{"formula": "orthorhombic AlGa2PAs2", "sg": "Imm2", "xc": "r2SCAN meta-GGA", "lowest zone-center optical phonon frequency (negative if imaginary) [cm⁻¹]": 80.67, "average lattice thermal conductivity at room temperature [W m-1 K-1]": 34.61, "isotopically pure lattice thermal conductivity κ_pure at room temperature, averaged over x, y and z [W m-1 K-1]": 35.36}
{"formula": "SrPt2B2C", "sg": "I4/mmm", "xc": "PET-OMat-S (machine-learned potential)", "lowest zone-center optical phonon frequency (negative if imaginary) [cm⁻¹]": 100.0}
{"formula": "orthorhombic ZnCoHf", "sg": "Cmcm", "case": "-0.75% axial strain in the [100] direction", "xc": "HSE06 hybrid DFT", "lowest zone-center optical phonon frequency (negative if imaginary) [cm⁻¹]": 118.8}
{"formula": "tetragonal MnCoCaGe2", "sg": "I-4m2", "case": "biaxially strained by +1% in the (001) plane", "xc": "GGA-PBEsol", "lowest zone-center optical phonon frequency (negative if imaginary) [cm⁻¹]": 115.5}
{"formula": "monoclinic CdVI4", "sg": "C2/m", "xc": "rVV10", "lowest zone-center optical phonon frequency (negative if imaginary) [cm⁻¹]": 49.01}
{"formula": "tetragonal Pb2Mn", "sg": "I4/mcm", "case": "sheared by +3% between the [110] and [001] axes", "xc": "MACE-MPA-0 (machine-learned potential)", "lowest zone-center optical phonon frequency (negative if imaginary) [cm⁻¹]": 41.06}
{"formula": "tetragonal In2La4O", "sg": "I4/mmm", "xc": "GGA-PBEsol", "lowest zone-center optical phonon frequency (negative if imaginary) [cm⁻¹]": 52.83, "300 K lattice-scattering resistivity in the basal plane [μΩ cm]": 126.0, "phonon resistivity ρph parallel to c at room temperature [μΩ cm]": 92.09, "electron-phonon coupling strength λ": 0.610, "electron mean free path (EMFP) at room temperature [nm]": 2.400}
{"formula": "BaSrMo2O8", "sg": "Pm", "case": "+1.6% biaxial strain in the (100) plane", "xc": "HSE06 hybrid DFT", "lowest zone-center optical phonon frequency (negative if imaginary) [cm⁻¹]": 28.85}
{"formula": "LaCu2Si", "sg": "R-3m", "xc": "HISS", "lowest zone-center optical phonon frequency (negative if imaginary) [cm⁻¹]": 113.3}
{"formula": "defect chalcopyrite manganese thiogallate", "case": "+3% biaxial strain parallel to (001), zero out-of-plane strain", "xc": "HSE06 hybrid DFT", "lowest zone-center optical phonon frequency (negative if imaginary) [cm⁻¹]": 106.0}
{"formula": "trigonal WVN", "sg": "P31m", "xc": "GGA-PBEsol", "lowest zone-center optical phonon frequency (negative if imaginary) [cm⁻¹]": 126.7, "300 K lattice-scattering resistivity in the basal plane [μΩ cm]": 52.03, "phonon resistivity ρph parallel to c at room temperature [μΩ cm]": 38.69, "electron-phonon coupling strength λ": 0.743, "electron mean free path (EMFP) at room temperature [nm]": 2.405}
{"formula": "trigonal PbPtPO6", "sg": "P312", "xc": "r2SCAN meta-GGA", "lowest zone-center optical phonon frequency (negative if imaginary) [cm⁻¹]": 86.90}